First-principles data

Formula; Symmetry; System; Theory; Remark; Result; experiment
monoclinic Hf2ZrTiS2Se6; No. 8; +1.5% biaxial strain in the (100) plane, other dimensions held; r²SCAN+D3(BJ); -; "average nearest-neighbor distance 2.594 Å; shortest bond length from Hf to its first coordination sphere 2.546 Å; longest Hf bond length in the first coordination shell 2.673 Å"; -
monoclinic RuCo4Cu; No. 12; +1.2% uniaxial strain along [100]; PBE; -; volume 11.7 Å³ per atom; -
HfZrSn2Se8; -; sheet, -2.4% uniaxial strain along a shortest lattice vector; LDA; doubtful; strain energy per atom 1.397 meV per atom; -
tetragonal In2TiMoO6; No. 123; on the lattice of Li2TiMoO6; PBE; doubtful; D(E) averaged from about 0.2 eV below to about 0.2 eV above E_F 0.452 states/eV per atom; -
GaIn2B3Sb6; P3m1; -; PET-MAD-S 1.6 (machine-learned potential); -; "elastic constant C44 27.34 GPa; isotropic Poisson ratio (VRH) 0.279; calculated Vickers hardness (empirical relation) 4.625 GPa; aggregate compressional wave velocity V_P 4.098 km s⁻¹; transverse acoustic velocity v_T in polycrystalline form 2.267 km s⁻¹; Debye temperature derived from elastic moduli 258.3 K"; -
hexagonal ordered PdSe0.5Te0.5; No. 187; -2% biaxial strain in the (0001) plane; PBE; -; minimum optical phonon frequency ω_min at the Γ point (imaginary modes negative) 86.82 1/cm; -
AgNiSn2; P-3m1; -; SevenNet-0 (machine-learned potential); -; "G_VRH 21.28 GPa; VRH Young's modulus 58.93 GPa; elastic constant C11 116.1 GPa; elastic constant C12 77.34 GPa; elastic constant C13 70.72 GPa; elastic constant C33 100.2 GPa"; -
cinnabar-type HgSe; P3221; +2.25% biaxial strain in the (0001) plane, other dimensions held; LAK; -; calculated direct gap E_g,dir 1.242 eV; unstrained HgSe (F-43m): band gap = 0.0 eV (zero-gap material)